DFT results

When cubic NbTiLaNaO6 in F-43m is calculated with SevenNet-0 (machine-learned potential), the lowest optical phonon frequency at Γ (imaginary shown as negative) is -180.0 1/cm.